Computed values

With r²SCAN+rVV10, we obtain for a freestanding (101)-oriented ZrO2 thin film 8 cation layers thick, cut from the ferroelectric orthorhombic Pca2_1 phase (top and bottom surfaces each with 1 NH replacing oxygen per 37 Å² cell, polar direction c) (remark: not checked against measurements; it may have no barrier to the lower form; only metastable) an average bond distance in metal layer 7 counting from the positively polarised surface of 2.119 Å and an average bond distance in metal layer 8 counting from the positively polarised surface of 2.103 Å.

With r²SCAN+rVV10, we obtain for a free-standing (110) film of 8 cation layers cut from monoclinic (P21/c) Hf0.5Zr0.5O2 (Hf and Zr in alternate planes, at -3% biaxial strain, bare) (remark: not checked against measurements) an average nearest-neighbour bond length in cation plane 7 starting from the higher-vacuum-level face of 2.111 Å and an average nearest-neighbour bond length in cation plane 8 starting from the higher-vacuum-level face of 2.050 Å.

Calculations on a freestanding (110)-oriented film of rocksalt MgO (Fm-3m, 10 cation layers thick) (2×2 supercell, 2 × (NH substituted for O) per 50 Å² cell on each surface) with r²SCAN+rVV10 (remark: not checked against measurements; sensitive to the arrangement of H) yield an average nearest-neighbour bond length in cation plane 7 starting from the higher-vacuum-level face of 2.093 Å, an average nearest-neighbour bond length in cation plane 8 starting from the higher-vacuum-level face of 2.093 Å, an average nearest-neighbour bond length in cation plane 9 starting from the higher-vacuum-level face of 2.097 Å and an average nearest-neighbour bond length in cation plane 10 starting from the higher-vacuum-level face of 2.044 Å.